ordered Ge0.875Si0.125 (space group Amm2), under +2.25% shear between [001] and [100] | DFT (r2SCAN) | strain energy per atom: 2.343 meV/atom | σ_shear: 1.543 GPa
PHF2 (space group P212121), under biaxial strain of +1% in the (001) plane | PET-MAD-S 1.6+D3(BJ) (machine-learned potential) | strain energy per atom: 0.194 meV/atom | mean in-plane stress σ∥ (positive = tensile): 0.229 GPa